First-principles data

hydroxylated wurtzite ZnO(0001), with 5.6 bridging OH per nm², surface Zn atom (bonded to 3 O, and to O of the adsorbate; 1.3 Å below the adsorbate-free surface's top heavy atom) beside intact adsorbed hexafluoroacetylacetone (enol), coverage 0.92 per nm² by r2SCAN ΔSCF on r2SCAN+rVV10 geometries (remark: its lab check passed, but had no case like this; the slab has an unscreened polarization field; the slab's own field lowers the top's lines by roughly 0.2 eV against the substrate's; a bond of the surface opens) => XPS chemical shift of Zn 2p3/2 from the substrate component 0.01 eV, initial-state term of ΔE_B(Zn 2p3/2) relative to the substrate line -0.32 eV
dipalladium silicide [P-62m], solute Ti atoms, rich limits from the elemental reference phases or the onset of spontaneous vacancy formation, neglecting secondary compound phases by optB86b-vdW on r2SCAN geometries (remark: not checked against measurements) => Pd-rich equilibrium activation enthalpy of interstitial diffusion, with its most stable site as the zero of energy 4.06 eV, Si-rich equilibrium activation enthalpy of interstitial diffusion, with its most stable site as the zero of energy 3.45 eV
cubic yttrium sesquioxide, Ge replacing Y (Ge_Y), yttrium site having 6 oxygen neighbours, mean distance 2.28 Å, excess of spin-up over spin-down worth 0 μB at charge -1 and 1 μB at charge -2, charge -1 relaxed to a metastable form by DD-r2SCAN (remark: one vibration describes it poorly; the host also self-traps holes; such values missed their lab check) => photoluminescence linewidth at 0 K for recombination of a valence-band hole with the defect in charge state -2 0.43 eV
nitrogen substituting for oxygen together with added hydrogen near the amorphous SiO2/amorphous InGaZnO4 interface, 1.1 angstroms inside the InGaZnO4 (amorphous) from interface 2 by TASK (remark: one site in one model; shallow levels aren't counted; the passivant doesn't stay bonded at the defect; includes a wider rearrangement of the stack; a more oxidized form may be more stable; a charge that is stable in HSE06 wasn't tried in r2SCAN) => energetically favored charge state with the Fermi level at the top of the valence band of amorphous InGaZnO4 6 e, q at E_F = E_CBM of amorphous InGaZnO4 0.00 e
α-Al2O3 [R-3c], Ge on Al's site next to Hf on Al's site, charge -1, spin 1/2, about C3 symmetry, nucleus: Hf with 6 O at 2.00 to 2.17 Å, part of the defect, 2.7 Å from the atom with the most spin by r2SCAN on HSE06 geometries (remark: the isotropic part lacks core polarization) => ¹⁷⁷Hf isotropic hyperfine parameter a_iso 69.3 MHz, ¹⁷⁷Hf anisotropic hyperfine parameter b (A∥ = a + 2b) 4.59 MHz
reaction Ru(acac)2(CO)2* → Ru(CH3C(O)CC(CH3)O)(acac)(CO)2* + H* on Al-terminated RuAl(100) precovered with 4.3 C2H5 per nm², 1.61 nm² cell, acac: acetylacetonate by harmonic transition-state theory on optB88-vdW//rev-vdW-DF2 (remark: the same calculation in rev-vdW-DF2 missed its lab check on clean surfaces' barriers; any barrier to entering the layer is left out; may be too fast, as any rise to the separated fragments isn't counted) => log10 of the reactive sticking probability at 300 °C, assuming no blocking by the layer 0.0
amorphous oxide with a metal composition of In:Ga:Zn = 1:4:1, In atom (bonded to 6 O; 3.93 Å from the defect) at an O vacancy (charge 0; the missing O was bonded to 2 Ga; nearest metals Ga at 1.7 Å, Ga at 1.7 Å, Zn at 2.7 Å, Ga at 2.9 Å and Zn at 3.1 Å) by HSE06 on r2SCAN geometries (remark: such values missed their lab check, which had only other elements; a learned potential made the glass) => ¹¹⁵In C_Q 110 MHz
perovskite (CaTiO3)_8 containing 4 Ca-site La and 4 Ti-site Sc, one SQS supercell relaxed to zero stress, P1 symmetry, pseudocubic a ≤ b ≤ c by LDA (remark: the same calculation in r2SCAN+rVV10 missed its lab check; the perovskite cell's tilts and polarity may come from its cation order; the cell is polar, so this may be a frozen ferroelectric's response) => wavenumber of the soft transverse optical phonon polarised along a 59 1/cm, soft-mode frequency ω_s in the b direction 157 1/cm, soft-mode frequency along the c axis 59 1/cm, soft-mode fraction of the ionic dielectric constant along a 0.61, soft-mode fraction of the ionic dielectric constant along b 0.10, soft-mode share of the c-axis lattice permittivity 0.22